DFT results

1. YTeS in Immm: r²SCAN+rVV10 imaginary part of the interband dielectric function at 3 eV 3.7, imaginary part of the interband dielectric function at 5 eV 9.3
2. Pd2Au7 in P-31m: r2SCAN imaginary part of the interband dielectric function at 3 eV 9.1, imaginary part of the interband dielectric function at 5 eV 4.9
3. BaSn3 in P6_3/mmc: r2SCAN imaginary part of the interband dielectric function at 0.5 eV 34, imaginary part of the interband dielectric function at 0.75 eV 22, imaginary part of the interband dielectric function at 1 eV 13, imaginary part of the interband dielectric function at 1.25 eV 12, imaginary part of the interband dielectric function at 1.5 eV 14, imaginary part of the interband dielectric function at 2 eV 19
4. NiGaSi in P4/nmm: r2SCAN imaginary part of the interband dielectric function at 3 eV 24, imaginary part of the interband dielectric function at 5 eV 9.5
5. HfZrZnAl in I-4m2: r2SCAN imaginary part of the interband dielectric function at 0.5 eV 56, imaginary part of the interband dielectric function at 0.75 eV 49, imaginary part of the interband dielectric function at 1 eV 36, imaginary part of the interband dielectric function at 1.25 eV 23, imaginary part of the interband dielectric function at 1.5 eV 20, imaginary part of the interband dielectric function at 2 eV 18
6. Ag2AuAl in I4/mmm: r2SCAN imaginary part of the interband dielectric function at 3 eV 4.8, imaginary part of the interband dielectric function at 5 eV 4.2
7. NiMn5S8 in F-43m: r2SCAN imaginary part of the interband dielectric function at 3 eV 9.1, imaginary part of the interband dielectric function at 5 eV 5.2
8. NiSnBi in R-3m: r²SCAN+rVV10 imaginary part of the interband dielectric function at 3 eV 14, imaginary part of the interband dielectric function at 5 eV 7.6
9. Ni8GaAs2 in Immm: r2SCAN imaginary part of the interband dielectric function at 3 eV 9.7, imaginary part of the interband dielectric function at 5 eV 7.1
10. YRhIr in Imma: r2SCAN imaginary part of the interband dielectric function at 0.5 eV 84, imaginary part of the interband dielectric function at 0.75 eV 71, imaginary part of the interband dielectric function at 1 eV 58, imaginary part of the interband dielectric function at 1.25 eV 53, imaginary part of the interband dielectric function at 1.5 eV 46, imaginary part of the interband dielectric function at 2 eV 32
11. SmNi4Sn2 in I4/mcm: r2SCAN imaginary part of the interband dielectric function at 0.5 eV 51, imaginary part of the interband dielectric function at 0.75 eV 35, imaginary part of the interband dielectric function at 1 eV 26, imaginary part of the interband dielectric function at 1.25 eV 23, imaginary part of the interband dielectric function at 1.5 eV 22, imaginary part of the interband dielectric function at 2 eV 14
12. Ni2SnTe3 in P-3m1: r²SCAN+rVV10 imaginary part of the interband dielectric function at 3 eV 12, imaginary part of the interband dielectric function at 5 eV 6.1
13. La5Pb3Sb in P6_3/mcm: r2SCAN imaginary part of the interband dielectric function at 3 eV 12, imaginary part of the interband dielectric function at 5 eV 7.8
14. Y2Ir3CuAl4 in P-4m2: r2SCAN imaginary part of the interband dielectric function at 3 eV 12, imaginary part of the interband dielectric function at 5 eV 7.6
15. YTaCo in P4/nmm: r2SCAN imaginary part of the interband dielectric function at 3 eV 18, imaginary part of the interband dielectric function at 5 eV 9.7
16. ScRh2Si in I4/mmm: r2SCAN imaginary part of the interband dielectric function at 3 eV 13, imaginary part of the interband dielectric function at 5 eV 14